At the DD-PBE0 level, an O vacancy holding one H in amorphous Ga-Sn oxide (Ga:Sn = 1:1) (remark: a learned potential made the glass; not checked against measurements) shows a standard deviation over sites of the reaction energy per H of filling the vacancy from H2 gas (charge 0 when empty and +1 when filled, Fermi level at the conduction band minimum) of 0.56 eV and a standard deviation over sites of the reaction energy per H of filling the vacancy from H2 gas (charge +2 when empty and +1 when filled, Fermi level at the conduction band minimum) of 0.66 eV.